Computed values

V₃WMo₄ (P4/mmm, tetragonal) by DFT (r2SCAN) => vanadium 3d occupation number per atom 3.9, DOS-weighted average of E − E_F over occupied V 3d states -1.67 eV, tungsten 5d occupation number per atom 4.9, DOS-weighted average of E − E_F over occupied W 5d states -2.73 eV, molybdenum 4d occupation number per atom 5.3, DOS-weighted average of E − E_F over occupied Mo 4d states -2.32 eV
FrEuCl₃ (P4/mbm, tetragonal) by r2SCAN+rVV10 => europium 5d occupation number per atom 0.9, occupied Eu 5d band center relative to the valence band maximum -5.74 eV, europium 4f occupation number per atom 7.0, occupied Eu 4f band center relative to the valence band maximum -0.13 eV, chlorine 3p occupation number per atom 5.5, occupied Cl 3p band center relative to the valence band maximum -5.37 eV
Sr₂EuCu₂NbO₈ (I4/mcm, tetragonal) by r2SCAN+U => niobium 4d occupation number per atom 2.5, occupied Nb 4d band center relative to the valence band maximum -4.54 eV, oxygen 2p occupation number per atom 5.1, occupied O 2p band center relative to the valence band maximum -2.86 eV
La2Pt4GaP3 (P-4m2) by DFT (r2SCAN) => lanthanum 5d occupation number per atom 2.2, DOS-weighted average of E − E_F over occupied La 5d states -3.11 eV, lanthanum 4f occupation number per atom 0.2, DOS-weighted average of E − E_F over occupied La 4f states -2.21 eV, platinum 5d occupation number per atom 8.8, DOS-weighted average of E − E_F over occupied Pt 5d states -4.03 eV
Pd2PtZn6 (C2/c) by DFT (r2SCAN) => palladium 4d occupation number per atom 9.6, DOS-weighted average of E − E_F over occupied Pd 4d states -3.55 eV, platinum 5d occupation number per atom 9.4, DOS-weighted average of E − E_F over occupied Pt 5d states -3.74 eV, zinc 3d occupation number per atom 10, DOS-weighted average of E − E_F over occupied Zn 3d states -7.76 eV
BaAgGa (C2/m, monoclinic) by DFT (r2SCAN) => barium 5p occupation number per atom 6.0, DOS-weighted average of E − E_F over occupied Ba 5p states -14.06 eV, silver 4d occupation number per atom 9.8, DOS-weighted average of E − E_F over occupied Ag 4d states -4.91 eV, gallium 4s occupation number per atom 1.5, DOS-weighted average of E − E_F over occupied Ga 4s states -6.06 eV
VRhSn (F4̄3m, cubic) by DFT (r2SCAN) => vanadium 3d occupation number per atom 3.8, occupied V 3d band center relative to the valence band maximum -1.21 eV, rhodium 4d occupation number per atom 8.3, occupied Rh 4d band center relative to the valence band maximum -2.84 eV, tin 5s occupation number per atom 1.4, occupied Sn 5s band center relative to the valence band maximum -7.52 eV
LaNi₄Al (P6̄m2, hexagonal) by DFT (r2SCAN) => aluminum 3p occupation number per atom 2.3, DOS-weighted average of E − E_F over occupied Al 3p states -3.36 eV
Ba₃PtIn (C2/m, monoclinic) by DFT (r2SCAN) => barium 5p occupation number per atom 6.0, DOS-weighted average of E − E_F over occupied Ba 5p states -14.19 eV, platinum 5d occupation number per atom 9.5, DOS-weighted average of E − E_F over occupied Pt 5d states -2.90 eV, indium 5s occupation number per atom 1.7, DOS-weighted average of E − E_F over occupied In 5s states -4.93 eV
BaAg₄S₃ (Cmcm, orthorhombic) by DFT (r2SCAN) => silver 4d occupation number per atom 9.8, occupied Ag 4d band center relative to the valence band maximum -3.99 eV, barium 5p occupation number per atom 6.0, occupied Ba 5p band center relative to the valence band maximum -13.06 eV, sulfur 3p occupation number per atom 5.1, occupied S 3p band center relative to the valence band maximum -2.81 eV
Ba₂TlIn (Amm2, orthorhombic) by DFT (r2SCAN) => barium 5p occupation number per atom 5.9, DOS-weighted average of E − E_F over occupied Ba 5p states -14.39 eV, thallium 6s occupation number per atom 1.6, DOS-weighted average of E − E_F over occupied Tl 6s states -6.40 eV, thallium 6p occupation number per atom 2.6, DOS-weighted average of E − E_F over occupied Tl 6p states -1.34 eV
YScAu₄Al₂ (R3̄m, rhombohedral) by DFT (r2SCAN) => aluminum 3p occupation number per atom 2.6, DOS-weighted average of E − E_F over occupied Al 3p states -3.51 eV
BaCuCm2O5 (P4/mbm) by r2SCAN+U => Cm 5f orbital occupancy per atom 7.1, centroid of the occupied Cm 5f PDOS (VBM set to zero) -1.20 eV, oxygen 2p occupation number per atom 5.0, occupied O 2p band center relative to the valence band maximum -2.71 eV
Rb3Y2AcTe6 (C2/m) by r2SCAN+rVV10 => tellurium 5s occupation number per atom 1.7, occupied Te 5s band center relative to the valence band maximum -9.78 eV, tellurium 5p occupation number per atom 4.8, occupied Te 5p band center relative to the valence band maximum -1.42 eV
Ta4Rh5Ga (Pmmm) by DFT (r2SCAN) => tantalum 5d occupation number per atom 3.8, DOS-weighted average of E − E_F over occupied Ta 5d states -2.82 eV, rhodium 4d occupation number per atom 8.2, DOS-weighted average of E − E_F over occupied Rh 4d states -3.20 eV, gallium 4s occupation number per atom 1.1, DOS-weighted average of E − E_F over occupied Ga 4s states -7.43 eV
Sc₆Co₂In (Immm, orthorhombic) by DFT (r2SCAN) => indium 5p occupation number per atom 3.0, DOS-weighted average of E − E_F over occupied In 5p states -1.87 eV
C₉H₂₀ClO₃PV (P1̄, triclinic) by r2SCAN+rVV10 => phosphorus 3p occupation number per atom 1.8, occupied P 3p band center relative to the valence band maximum -6.14 eV, oxygen 2p occupation number per atom 4.7, occupied O 2p band center relative to the valence band maximum -4.35 eV, chlorine 3p occupation number per atom 5.6, occupied Cl 3p band center relative to the valence band maximum -2.61 eV
PaPt₂Al (P6₃/mmc, hexagonal) by DFT (r2SCAN) => protactinium 6d occupation number per atom 3.2, DOS-weighted average of E − E_F over occupied Pa 6d states -3.38 eV, protactinium 5f occupation number per atom 1.6, DOS-weighted average of E − E_F over occupied Pa 5f states -1.73 eV, platinum 5d occupation number per atom 8.8, DOS-weighted average of E − E_F over occupied Pt 5d states -4.19 eV
scheelite-type NaTcO₄ by DFT (r2SCAN) => technetium 4d occupation number per atom 4.2, occupied Tc 4d band center relative to the valence band maximum -4.31 eV, oxygen 2p occupation number per atom 4.7, occupied O 2p band center relative to the valence band maximum -1.93 eV
TbInO3 (P63cm) by DFT (r2SCAN) => oxygen 2p occupation number per atom 4.9, occupied O 2p band center relative to the valence band maximum -1.64 eV
LiMn₂P₃O₁₀ (P2₁/m, monoclinic) by r2SCAN+U => manganese 3d occupation number per atom 5.2, occupied Mn 3d band center relative to the valence band maximum -1.82 eV, phosphorus 3p occupation number per atom 1.0, occupied P 3p band center relative to the valence band maximum -6.29 eV, oxygen 2p occupation number per atom 5.0, occupied O 2p band center relative to the valence band maximum -4.08 eV
C6H10NO5P (P-1) by r2SCAN+rVV10 => carbon 2p occupation number per atom 2.8, occupied C 2p band center relative to the valence band maximum -4.64 eV, hydrogen 1s occupation number per atom 0.6, occupied H 1s band center relative to the valence band maximum -5.91 eV, phosphorus 3p occupation number per atom 1.1, occupied P 3p band center relative to the valence band maximum -4.98 eV
La₁₀Ga₃Ge₃ (P6̄2m, hexagonal) by DFT (r2SCAN) => lanthanum 5d occupation number per atom 2.0, DOS-weighted average of E − E_F over occupied La 5d states -1.46 eV, lanthanum 4f occupation number per atom 0.1, DOS-weighted average of E − E_F over occupied La 4f states -0.95 eV, gallium 4s occupation number per atom 1.2, DOS-weighted average of E − E_F over occupied Ga 4s states -5.64 eV
SbPO₄ (Pnma, orthorhombic) by r2SCAN+rVV10 => oxygen 2p occupation number per atom 5.0, occupied O 2p band center relative to the valence band maximum -3.67 eV
CaLa₃Mn₄O₁₀ (Pc, monoclinic) by r2SCAN+U => lanthanum 5d occupation number per atom 1.2, occupied La 5d band center relative to the valence band maximum -4.42 eV, lanthanum 4f occupation number per atom 0.2, occupied La 4f band center relative to the valence band maximum -3.42 eV, manganese 3d occupation number per atom 5.1, occupied Mn 3d band center relative to the valence band maximum -3.56 eV
Sn₃MoF₉ (Cc, monoclinic) by r2SCAN+U => tin 5s occupation number per atom 1.7, occupied Sn 5s band center relative to the valence band maximum -3.60 eV, tin 5p occupation number per atom 0.9, occupied Sn 5p band center relative to the valence band maximum -3.70 eV, molybdenum 4d occupation number per atom 3.8, occupied Mo 4d band center relative to the valence band maximum -2.35 eV
Y₃Ni₂Si₄ (C2/m, monoclinic) by DFT (r2SCAN) => yttrium 4d occupation number per atom 2.1, DOS-weighted average of E − E_F over occupied Y 4d states -2.47 eV, nickel 3d occupation number per atom 8.9, DOS-weighted average of E − E_F over occupied Ni 3d states -2.06 eV, silicon 3p occupation number per atom 3.1, DOS-weighted average of E − E_F over occupied Si 3p states -3.06 eV
Bi₂RuO₆ (C2/m, monoclinic) by DFT (r2SCAN) => bismuth 6s occupation number per atom 1.8, occupied Bi 6s band center relative to the valence band maximum -8.83 eV, bismuth 6p occupation number per atom 1.3, occupied Bi 6p band center relative to the valence band maximum -4.27 eV, ruthenium 4d occupation number per atom 5.5, occupied Ru 4d band center relative to the valence band maximum -5.17 eV
MnSb₂O₆ (C2/m, monoclinic) by r2SCAN+U => manganese 3d occupation number per atom 5.1, DOS-weighted average of E − E_F over occupied Mn 3d states -2.50 eV, antimony 5s occupation number per atom 0.8, DOS-weighted average of E − E_F over occupied Sb 5s states -10.23 eV, antimony 5p occupation number per atom 1.1, DOS-weighted average of E − E_F over occupied Sb 5p states -6.81 eV
SbN₂H₆F₅ (Pnma, orthorhombic) by r2SCAN+rVV10 => antimony 5s occupation number per atom 1.7, occupied Sb 5s band center relative to the valence band maximum -4.87 eV, antimony 5p occupation number per atom 1.2, occupied Sb 5p band center relative to the valence band maximum -3.65 eV, nitrogen 2p occupation number per atom 3.8, occupied N 2p band center relative to the valence band maximum -7.60 eV
Li2RaSe2 (I4/mmm) by DFT (r2SCAN) => selenium 4p occupation number per atom 5.4, occupied Se 4p band center relative to the valence band maximum -1.47 eV
La₃BiPO (P2₁/m, monoclinic) by r2SCAN+rVV10 => bismuth 6p occupation number per atom 3.8, DOS-weighted average of E − E_F over occupied Bi 6p states -2.04 eV, phosphorus 3p occupation number per atom 3.8, DOS-weighted average of E − E_F over occupied P 3p states -2.69 eV, oxygen 2p occupation number per atom 4.7, DOS-weighted average of E − E_F over occupied O 2p states -5.07 eV